Simulation summary

Li7OsO6 (P1) by r2SCAN shifted to the HSE06 gap => RI (long-wavelength limit) 1.94, high-frequency dielectric constant ε∞ 3.77, refractive index at 589 nm 2.02, static electronic birefringence 0.051, optical birefringence at 589 nm 0.077, Abbe's number 13
Ca6N3H2I (P-3m1) by r2SCAN shifted to the HSE06 gap => RI (long-wavelength limit) 2.20, high-frequency dielectric constant ε∞ 4.82, refractive index at 589 nm 2.32, static electronic birefringence 0.067, optical birefringence at 589 nm 0.099, Abbe's number 12
BaZnMnF6 (P312) by r2SCAN+U shifted to the HSE06 gap => RI (long-wavelength limit) 1.47, high-frequency dielectric constant ε∞ 2.16, refractive index at 589 nm 1.48, static electronic birefringence 0.002, optical birefringence at 589 nm 0.002, Abbe's number 80
MgMnV2O6 (C2/c) by r2SCAN+U shifted to the HSE06 gap => RI (long-wavelength limit) 2.22, high-frequency dielectric constant ε∞ 4.92, refractive index at 589 nm 2.47, static electronic birefringence 0.268, optical birefringence at 589 nm 0.407, direct-transition absorption onset at α = 1 × 10⁴ cm⁻¹ 2.31 eV
Ga2Te5 (I4/m) by r2SCAN+rVV10 shifted to the HSE06 gap => RI (long-wavelength limit) 3.63, high-frequency dielectric constant ε∞ 13.1, refractive index at 589 nm 5.18, static electronic birefringence 0.733, optical birefringence at 589 nm 1.988, direct-transition absorption onset at α = 1 × 10⁴ cm⁻¹ 1.62 eV
LiAcCl4 (I4_1/a) by r2SCAN+rVV10 shifted to the HSE06 gap => RI (long-wavelength limit) 1.76, high-frequency dielectric constant ε∞ 3.11, refractive index at 589 nm 1.79, static electronic birefringence 0.018, optical birefringence at 589 nm 0.019, Abbe's number 47
C11H15FN2O5 (C2) by r2SCAN+rVV10 shifted to the HSE06 gap => RI (long-wavelength limit) 1.62, high-frequency dielectric constant ε∞ 2.64, refractive index at 589 nm 1.65, static electronic birefringence 0.143, optical birefringence at 589 nm 0.171, Abbe's number 32
HgCrBr3 (R-3) by r2SCAN+U+rVV10 shifted to the HSE06 gap => RI (long-wavelength limit) 2.38, high-frequency dielectric constant ε∞ 5.65, refractive index at 589 nm 2.33, static electronic birefringence 0.003, optical birefringence at 589 nm 0.087, direct-transition absorption onset at α = 1 × 10⁴ cm⁻¹ 0.91 eV
SrMgPaN3 (P2_1/m) by r2SCAN shifted to the HSE06 gap => RI (long-wavelength limit) 2.36, high-frequency dielectric constant ε∞ 5.55, refractive index at 589 nm 2.48, static electronic birefringence 0.205, optical birefringence at 589 nm 0.244, Abbe's number 14
Sr3CaHf4O12 (Pm) by r2SCAN shifted to the HSE06 gap => RI (long-wavelength limit) 1.95, high-frequency dielectric constant ε∞ 3.82, refractive index at 589 nm 1.99, static electronic birefringence 0.012, optical birefringence at 589 nm 0.013, Abbe's number 45
C18H30N4S2 (P-1) by r2SCAN+rVV10 shifted to the HSE06 gap => RI (long-wavelength limit) 1.68, high-frequency dielectric constant ε∞ 2.82, refractive index at 589 nm 1.71, static electronic birefringence 0.194, optical birefringence at 589 nm 0.215, Abbe's number 35
C10H11NO2 (P-1) by r2SCAN+rVV10 shifted to the HSE06 gap => RI (long-wavelength limit) 1.80, high-frequency dielectric constant ε∞ 3.23, refractive index at 589 nm 1.86, static electronic birefringence 0.416, optical birefringence at 589 nm 0.487, Abbe's number 15
Tl2Cu2TeO6 (C2/m) by r2SCAN shifted to the HSE06 gap => RI (long-wavelength limit) 2.29, high-frequency dielectric constant ε∞ 5.22, refractive index at 589 nm 2.47, static electronic birefringence 0.182, optical birefringence at 589 nm 0.267, direct-transition absorption onset at α = 1 × 10⁴ cm⁻¹ 2.81 eV
Na6(PF6)F6 (P-1) by r2SCAN shifted to the HSE06 gap => RI (long-wavelength limit) 1.48, high-frequency dielectric constant ε∞ 2.19, refractive index at 589 nm 1.85, static electronic birefringence 0.470, optical birefringence at 589 nm 1.273, direct-transition absorption onset at α = 1 × 10⁴ cm⁻¹ 2.22 eV
Ca2AlRuO6 (C2/m) by r2SCAN shifted to the HSE06 gap => RI (long-wavelength limit) 2.36, high-frequency dielectric constant ε∞ 5.56, refractive index at 589 nm 2.62, static electronic birefringence 0.010, optical birefringence at 589 nm 0.047, direct-transition absorption onset at α = 1 × 10⁴ cm⁻¹ 2.54 eV
Ba2ScPuO6 (P-1) by r2SCAN shifted to the HSE06 gap => RI (long-wavelength limit) 2.06, high-frequency dielectric constant ε∞ 4.26, refractive index at 589 nm 2.11, static electronic birefringence 0.003, optical birefringence at 589 nm 0.005, Abbe's number 29
CaBiGa2O6 (R3) by r2SCAN shifted to the HSE06 gap => RI (long-wavelength limit) 2.42, high-frequency dielectric constant ε∞ 5.83, refractive index at 589 nm 2.62, static electronic birefringence 0.031, optical birefringence at 589 nm 0.917, direct-transition absorption onset at α = 1 × 10⁴ cm⁻¹ 1.39 eV
Y2O2S (Immm) by r2SCAN shifted to the HSE06 gap => RI (long-wavelength limit) 2.02, high-frequency dielectric constant ε∞ 4.08, refractive index at 589 nm 2.08, static electronic birefringence 0.187, optical birefringence at 589 nm 0.217, Abbe's number 26; vs expt.: Y2O2S (P-3m1): refractive index 2.15
Cs3Sc2As3 (P2_1/m) by r2SCAN+rVV10 shifted to the HSE06 gap => RI (long-wavelength limit) 2.48, high-frequency dielectric constant ε∞ 6.14, refractive index at 589 nm 3.09, static electronic birefringence 0.166, optical birefringence at 589 nm 0.436, direct-transition absorption onset at α = 1 × 10⁴ cm⁻¹ 1.96 eV
Li4InTaO6 (C2) by r2SCAN shifted to the HSE06 gap => RI (long-wavelength limit) 1.91, high-frequency dielectric constant ε∞ 3.64, refractive index at 589 nm 1.94, static electronic birefringence 0.058, optical birefringence at 589 nm 0.064, Abbe's number 38
CsKAgF6 (C2) by r2SCAN shifted to the HSE06 gap => RI (long-wavelength limit) 1.59, high-frequency dielectric constant ε∞ 2.53, refractive index at 589 nm 1.69, static electronic birefringence 0.054, optical birefringence at 589 nm 0.126, direct-transition absorption onset at α = 1 × 10⁴ cm⁻¹ 2.21 eV
Ag2S (P4/nmm) by r2SCAN+rVV10 shifted to the HSE06 gap => RI (long-wavelength limit) 2.82, high-frequency dielectric constant ε∞ 7.94, refractive index at 589 nm 3.49, static electronic birefringence 0.253, optical birefringence at 589 nm 0.824, direct-transition absorption onset at α = 1 × 10⁴ cm⁻¹ 2.07 eV; vs expt.: Ag2S (P21/c): refractive index 3.55 (at 589 nm)
RaCuCmO2(BO3) (P4bm) by r2SCAN shifted to the HSE06 gap => RI (long-wavelength limit) 2.08, high-frequency dielectric constant ε∞ 4.33, refractive index at 589 nm 2.18, static electronic birefringence 0.272, optical birefringence at 589 nm 0.381, Abbe's number 12
CaGeI4 (C2/m) by r2SCAN+rVV10 shifted to the HSE06 gap => RI (long-wavelength limit) 2.34, high-frequency dielectric constant ε∞ 5.47, refractive index at 589 nm 2.51, static electronic birefringence 0.083, optical birefringence at 589 nm 0.122, Abbe's number 10
InTe (P6_3/mmc) by r2SCAN+rVV10 shifted to the HSE06 gap => RI (long-wavelength limit) 2.97, high-frequency dielectric constant ε∞ 8.82, refractive index at 589 nm 3.45, static electronic birefringence 0.126, optical birefringence at 589 nm 0.092, direct-transition absorption onset at α = 1 × 10⁴ cm⁻¹ 1.32 eV
BaGdAgSe3 (Cmcm) by r2SCAN+rVV10 shifted to the HSE06 gap => RI (long-wavelength limit) 2.58, high-frequency dielectric constant ε∞ 6.67, refractive index at 589 nm 2.80, static electronic birefringence 0.060, optical birefringence at 589 nm 0.089, direct-transition absorption onset at α = 1 × 10⁴ cm⁻¹ 2.52 eV
CaZrTeO6 (P312) by r2SCAN shifted to the HSE06 gap => RI (long-wavelength limit) 1.86, high-frequency dielectric constant ε∞ 3.47, refractive index at 589 nm 1.89, static electronic birefringence 0.118, optical birefringence at 589 nm 0.127, Abbe's number 41
C11H15NO7S2V (P-1) by r2SCAN+rVV10 shifted to the HSE06 gap => RI (long-wavelength limit) 1.71, high-frequency dielectric constant ε∞ 2.93, refractive index at 589 nm 1.74, static electronic birefringence 0.191, optical birefringence at 589 nm 0.208, Abbe's number 34
Tl3V5O14 (P31m) by r2SCAN shifted to the HSE06 gap => RI (long-wavelength limit) 2.25, high-frequency dielectric constant ε∞ 5.07, refractive index at 589 nm 2.39, static electronic birefringence 0.056, optical birefringence at 589 nm 0.127, Abbe's number 10
PbReO4F (C2/m) by r2SCAN+rVV10 shifted to the HSE06 gap => RI (long-wavelength limit) 1.88, high-frequency dielectric constant ε∞ 3.55, refractive index at 589 nm 1.94, static electronic birefringence 0.027, optical birefringence at 589 nm 0.030, Abbe's number 24
NdBi3O4Br4 (Amm2) by r2SCAN+rVV10 shifted to the HSE06 gap => RI (long-wavelength limit) 2.33, high-frequency dielectric constant ε∞ 5.45, refractive index at 589 nm 2.43, static electronic birefringence 0.160, optical birefringence at 589 nm 0.180, Abbe's number 19
Li3DySe3 (R-3) by r2SCAN shifted to the HSE06 gap => RI (long-wavelength limit) 2.24, high-frequency dielectric constant ε∞ 5.01, refractive index at 589 nm 2.36, static electronic birefringence 0.018, optical birefringence at 589 nm 0.025, Abbe's number 14